[HSE06 hybrid DFT] near-interface O vacancy complexed with 2 H atoms at Al₂O₃/GaN(0001), 1.1 Å into the amorphous Al2O3 from interface 1, the Ga face, (0001), of GaN against Al2O3 (remark: one site in one model; this method missed its lab check): isotropic hyperfine coupling constant A_iso of the 69Ga nucleus with the most spin density, charge state +1 = 2880.9 MHz